Task: estimate the DFT-HSE06 result for ordered In0.5Al0.5P(100) surface (Pmn2_1, No. 31) (film thickness 4.0 Å).
Answer: IP 6.25 eV

Task: estimate the BLYP result for FeTeS (P2_1/c, No. 14) (remark: doubtful).
Answer: DOS within ~0.4 eV of EF 0.516 states/eV per atom

Task: estimate the DFT-PBEsol result for NiPdCoMn(110) surface (Pmm2, No. 25) (film thickness 4.2 Å).
Answer: total magnetic moment per atom 1.65 Bohr magnetons per atom

Task: estimate the DFT-r2SCAN result for the (110) surface of tetragonal LaC2 (I4/mmm) (11.2 Å film).
Answer: DOS within ~0.2 eV of EF 0.359 states/eV per atom

Task: estimate the PET-OMat-S+D3(BJ) (machine-learned potential) result for ordered Sn0.5Si2.5N4 (Pm, No. 6).
Answer: bulk modulus 168 GPa

Task: estimate the HSE06@PBE result for a 2D sheet of BiSbTe3 (P2_1/m, No. 11) (1 monolayer).
Answer: computed band gap Eg 1.27 eV

Task: estimate the DFT-PBE result for V2TaNbS8 (Immm) (remark: doubtful: it includes the strain energy of another functional's geometry).
Answer: mixing enthalpy with respect to Cmmm VNbS4 and Cmmm VTaS4 -0.834 meV atom⁻¹

Q: What does DFT-r2SCAN give for a (110) surface slab of ZnLiP (thickness: approx. 8 Å)?
A: The IP is 4.21 eV.

Task: estimate the DFT-PBEsol result for the (11-20) surface of Be3CdS3Se (R3m) (9.0 Å film).
Answer: IP 5.41 eV

Q: What does WC give for the (11-20) surface of GaAl4P3As2 (R3m) (3.9 Å film)?
A: The IP is 5.67 eV.

Q: What does r²SCAN+D3(BJ) give for a sheet of BiSbTe2Se (R3m) (1 layer) (remark: doubtful: it includes the strain energy of another functional's geometry)?
A: The cleavage energy Ecl is 0.32 J/m2.

Task: estimate the DFT-PBE result for BiNiPdSb(11-20) surface (P3m1, No. 156) (film thickness 4.1 Å).
Answer: workfunction 4.02 eV